formula & symmetry & case & functional & remark & result \\
\hline
2H-WS2 & P63/mmc & vacancy of S next to interstitial H, 2H polytype, at the measured lattice, charge +1, atom: W with 1 H at 2.05 Å and 5 S at 2.39 to 2.40 Å, 2.0 Å from the defect & r²SCAN & - & ground-state Bader charge of W 1.30 e \\
Si dangling bond (backed by two N and one O) with added H near the interface of Si2N2O on Si(001) & - & 3.5 Å into the amorphous Si2N2O from interface 1 & HSE & one site in one model & total spin magnetic moment (q = 0) 0.00 μB \\
O guest atom in an interstitial hole of the asymmetric 64° (8 -9 1 12)/(3 2 -5 -18) grain boundary of A3 (hcp) Ru & - & site ranked 3 of 159 from the most stable by a learned potential, 0.8 solute atoms per nm² & r2SCAN + Landauer transport & this method missed its lab check on pure metals' clean boundaries & segregation-induced change in GB specific resistance 0.011 fΩ m²; areal resistance 0.703 fΩ m²; mean probability of electron backscattering into the (8 -9 1 12) grain for incidence from that grain 53.9 %; mean probability of electron backscattering into the (3 2 -5 -18) grain for incidence from that grain 55.8 %; Landauer conductance per unit area 0.7800 ×10¹⁵ S/m² \\
α-cristobalite SiO2(101) with 4.9 single silanols per nm² & - & O atom (bonded to C and Hf; accepting an H bond from O; one of 4 alike) of intact adsorbed Hf(OMe)4, coverage 0.61 per nm² & r2SCAN on r2SCAN+rVV10 geometries & - & ground-state Bader charge of O -1.23 e; Bader charge on O in the core-hole state, including the charge of the hole -0.71 e; screening electrons gained by the adsorbate with the core hole (Bader count, which overstates charge transfer) 0.12; spread of the O 1s initial-state shifts across like atoms (highest minus lowest) 0.16 eV \\
non-crystalline ZrSiO4 & - & reaction Zr-O + H2O → Zr-OH + H-O of one molecule with one Zr-O bond, at the bond with the lowest transition state found & r2SCAN+rVV10 & barely checked against measurements; a learned potential made the glass; probably about 0.2 eV too low, to judge by coupled cluster on molecules; the search is unsure in glasses with a metal; the attacked bond doesn't fully break & energy barrier relative to the most stable pre-reaction complex at the bond 0.39 eV \\
monoclinic polymorph of HfO2 (space group P21/c) & - & clamped to the polar phase's (011) plane at +3% biaxial strain, in its own lowest orientation & GGA-PBEsol & not checked against measurements & mean static dielectric constant at fixed strain 20.0; static permittivity normal to the film (at fixed strain, with its long axis at about 45° to the film's normal, its twofold axis in the film's plane and the normal within its obtuse angle) 20.6; average high-frequency dielectric constant ε∞ 5.17; smallest eigenvalue of the static εr tensor at zero strain change 16.6; ε2^S (static, ε1^S ≤ ε2^S ≤ ε3^S, principal values) 21.5; largest principal static relative permittivity ε^S 21.9 \\
amorphous InGaZnO4 (a-InGaZnO4) & - & Zn atom (bonded to 4 O at 1.89 to 2.01 Å) (the higher in coupling of 2 such), defect-free, quenched sample 6 & r2SCAN with semicore states & such values missed their lab check; a learned potential made the glass & C_Q(⁶⁷Zn) 29.9 MHz \\
H at an interstitial site in amorphous In-Ga-Zn oxide (In:Ga:Zn = 2:2:1 at. ratio) & - & - & HSE06 (relaxed in HSE06) + transition-state theory with r2SCAN prefactors & a learned potential made the glass; the activation energy is too high, to judge by measurements & standard deviation across samples of the Arrhenius activation energy of defect diffusion, charge state +1, 100 to 400 °C 0.07 eV \\
amorphous InGaZnO_x (In/Ga/Zn molar ratio 1/4/1) & - & Ga atom (bonded to 5 O; 3.32 Å from the defect) at interstitial H (charge -1; as a hydroxyl; nearest metals Ga at 2.4 Å, Ga at 2.4 Å, Ga at 2.4 Å, Ga at 2.5 Å and Ga at 2.8 Å) & LAK on r2SCAN geometries & such values missed their lab check; a learned potential made the glass; it may ionize in a larger cell; metals trap two of the electrons, and in HSE06 such forms are almost never as stable as charge +1 & nuclear quadrupole coupling constant C_Q of ⁷¹Ga 16.3 MHz \\
AlH2Cl → AlH2 + Cl (gas phase) & - & - & B2GP-PLYP-D3(BJ)//ωB97X-D3(BJ) & not checked against measurements & dissociation energy at 0 K 5.09 eV \\
the gas-phase dissociative ionization e⁻ + SbH2(SH) → SbH2⁺ + SH + 2 e⁻ & - & - & CCSD(T)//ωB97X-D3(BJ) & not checked against measurements & thermochemical reaction threshold ΔE(0 K) 11.06 eV \\
1T-ZrS2 monolayer, free-standing, with adjacent upper-face and lower-face S vacancies at minimum separation and one Mn atom & - & - & HSE06+rVV10 on r2SCAN+rVV10 geometries & not checked against measurements; the empty opening is metastable & barrier to cross the sheet from its landing position 1.75 eV \\
aqueous-phase scission of the germanium–silicon bond in Ge(SiH3)(OH)2-SiH3 (a molecular model for SiGe) by the F⁻ ion & - & 6 further explicit waters, etchant at 1 mol/L, an alternative to the lowest path found, associative path & LC-ωPBE-D3(BJ)/SMD//B3LYP-D4 & this method missed its lab check; rough, as a constrained structure stands in for a saddle; ωB97M-V's barriers for Ge and SiGe are far above those from measured etch rates & Gibbs energy of activation at 25 °C taken as the largest increase from the reactants or any preceding minimum 141.8 kJ mol⁻¹ \\
nitrogen in-diffusion at W(110) & - & the most weakly bound atom of an adsorbed layer of 5.3 N atoms/nm² (3 per cell), with the others left on the surface, from its most stable site on the surface to that up to 2.15 Å deep & r2SCAN+rVV10 + harmonic transition-state theory on rescaled rev-vdW-DF2 geometries and vibrations & not checked against measurements & log₁₀ k (T = 200 °C, k in s⁻¹) -19.2; log₁₀ k (T = 300 °C, k in s⁻¹) -13.7; log₁₀ k (T = 400 °C, k in s⁻¹) -9.8 \\
layered hexagonal (held flat) Al0.75Sc0.25N with B on 8.33% of the cation sites & - & clamped to the wurtzite phase's (0001) plane at -2% biaxial strain, one quasi-random Al32Sc12B4N48 cell & r2SCAN+rVV10 & - & ECN(Al) 3.4; mean bond distance of Al to its bonded neighbours 1.822 Å; ECN(B) 2.9; mean bond distance of B to its bonded neighbours 1.480 Å; ECN(Sc) 4.0; mean bond distance of Sc to its bonded neighbours 2.031 Å \\
freestanding ZrO2 membrane with (011) faces and 6 cation layers, derived from the polar oIII polymorph (Pca2_1) & - & polar axis c, with 1 × (OH⁻ added on the positive face and H⁺ added on the negative face) per 38 Å² cell & r2SCAN on r2SCAN+rVV10 geometries & not checked against measurements; rough, as the bare film leaves this phase & ΔE_rxn per pair of charges added to the faces (clean-slab reference, H2O consumed, exothermic if negative) -0.573 eV \\
wurtzite beryllia & - & Ru in an interstitial position (Ru_i) & DD-RSH-CAM & a lower state may be missing; this method missed its lab check on levels & luminescence band width at 300 K for capture of a hole by the defect with charge +1 1.01 eV \\
amorphous Al2O3 on amorphous InGa3Zn2O8 & - & mean line of the regular O atoms inside the amorphous Al2O3 in a stack & HSE06 ΔSCF & one small model of the interface; includes this model's interface dipole & O 1s binding energy shift relative to the average inside the amorphous InGa3Zn2O8 0.13 eV \\
Si(100)-(2×1), with one H on each dimer atom & - & C atom (in C5H6F3O2; bonded to 3 F and C) of reacted trifluoroacetylacetone (enol) (turned into C5H6F3O2 (with H from the slab, on Si)), coverage 0.85 per nm² & r2SCAN ΔSCF on r2SCAN+rVV10 geometries & not checked against measurements; other products may be lower & core-level C 1s binding-energy shift (relative to C bonded to 3 F and C in gaseous Htfac) -1.57 eV; initial-state part of the C 1s shift (relative to C bonded to 3 F and C in gaseous Htfac) -0.20 eV; final-state (screening) part of the C 1s shift (relative to C bonded to 3 F and C in gaseous Htfac) -1.37 eV \\
HfNi2Si2 & I4/mmm & (111) top surface, current along [1-10], single crystal with fully diffuse surfaces & r2SCAN + a Boltzmann size-effect model & not checked against measurements; its bulk resistivity comes from a calculation that missed its lab check & 295 K resistivity of a square nanowire, 5 nm × 5 nm cross-section 34.7 μΩ cm; 295 K resistivity of a square nanowire, 10 nm × 10 nm cross-section 25.7 μΩ cm; 295 K resistivity of a square nanowire, 20 nm × 20 nm cross-section 20.6 μΩ cm \\
the gas-phase reaction Pt(thd)2 → Pt(thd) + thd & - & thd: 2,2,6,6-tetramethyl-3,5-heptanedionato & a collision-limit estimate on PBE0-D3(BJ) & not checked against measurements & maximum possible log10 k∞ at 200 °C, k∞ in s⁻¹ -28.8; maximum possible log10 k∞ at 300 °C, k∞ in s⁻¹ -19.6; maximum possible log10 k∞ at 400 °C, k∞ in s⁻¹ -13.1 \\
the aqueous cleavage of the Si-O bond of SiH-O at a corner of the cage Si4O6, whose other corners bear H (a cluster model of hydrogen silsesquioxane) by HF & - & 3 further explicit waters, etchant at 1 mol/L, associative path & ωB97M-V/SMD//B3LYP-D4 & this method missed its lab check; in ωB97M-V/SMD it lies below a neighboring minimum, so is no barrier from that side & Gibbs free energy of TS2 (Si–O bond cleavage with 2 H transfers) relative to the separated reactants at 25 °C 18.6 kJ mol⁻¹ \\
zincblende Si0.5Ge0.5 & - & germanium–silicon divacancy (VGe–VSi), an ordered alloy, charge -1, spin 1/2, about C1 symmetry, nucleus: Si with 3 Ge at 2.41 to 2.50 Å, 4.42 Å from the atom with the most spin & r2SCAN on HSE06 geometries & the ground state is unsure; sensitive to the k-mesh & Voronoi atomic spin population ρ 0.052 electrons \\
Rh(CH3C(O)CHC(CH2)O)(acac)2 adsorbed on Rh(111) & - & acac: acetylacetonate & rev-vdW-DF2 & - & total net Bader charge summed over the adsorbate atoms -1.34 e; adsorption-induced work function change at a coverage of one adsorbate per 1.57 nm² -1.23 eV; largest harmonic frequency of the adsorbed species 3082 cm^-1 \\
the gas-phase dissociation MnO(OH)⁺ → MnO + OH⁺ & - & - & ωB97M-V//ωB97X-D3(BJ) & not checked against measurements; spin-contaminated & dissociation energy D_0 7.24 eV \\
H in-diffusion at Si-terminated tetragonal WSi2(112) & - & 1.2 H atoms/nm², from its most stable site up to 2.15 Å deep to that 2.15 to 4.3 Å deep, no tunneling & RPBE + harmonic transition-state theory on rescaled rev-vdW-DF2 geometries and vibrations & not checked against measurements & log₁₀ k (T = 200 °C, k in s⁻¹) 9.1; log₁₀ k (T = 300 °C, k in s⁻¹) 9.8; log₁₀ k (T = 400 °C, k in s⁻¹) 10.3 \\
amorphous In-Ga-O with In:Ga = 2:1 & - & O atom (bonded to 2 In and 1 Ga at 1.84 to 2.21 Å), defect-free, quenched sample 2 & LAK on r2SCAN geometries & such values missed their lab check; a learned potential made the glass & ¹⁷O C_Q 5.67 MHz \\
4H-SiC & P63mc & vacancy of Si next to interstitial F, 4H polytype, charge -1, spin 1, on the hexagonal site of Si, about Cs symmetry, nucleus: Si with 4 C at 1.82 to 1.90 Å, 1.82 Å from the atom with the most spin, mean of 4 alike & r2SCAN on HSE06 geometries & the isotropic part lacks core polarization & ²⁹Si Fermi contact term 12.2 MHz; b(²⁹Si) (A∥ = a + 2b) 0.24 MHz \\
ring opening of SiF2O(SiH2O) (a cluster model for strained SiO2) by HF in water at the Si–O bond of SiF2-O & - & 3 further explicit waters, etchant at 1 mol/L, associative path & LC-ωPBE-D3(BJ)/SMD//B3LYP-D4 & this method missed its lab check & product-complex free energy at 25 °C, referenced to the free reactants -103.8 kJ mol⁻¹ \\
reaction SnH3(SH)⁺(g) → SnH3(g) + SH⁺(g) & - & - & ωB97M-V//ωB97X-D3(BJ) & not checked against measurements & dissociation energy D_0 4.23 eV \\
w-GaN:B with B at 16.7% of cation sites & - & (0001) film at +1% biaxial strain, one quasi-random Ga40B8N48 cell, uniform polarization reversal through the layered hexagonal structure & r²SCAN & not checked against measurements & transition-state energy for polarization switching, relative to the initial polar state 379.7 meV per formula unit; total energy change on polarization reversal with the dopant configuration frozen 1.7 meV per formula unit \\
wz-AlN:Mg,Ta with 25% Mg and 12.5% Ta as percentages of all cation sites & - & (0001) film at +3% biaxial strain, one quasi-random Al30Mg12Ta6N48 cell, single domain & r2SCAN+rVV10 & not checked against measurements; functionals disagree widely & e33 piezoelectric coefficient 3.35 C m⁻² \\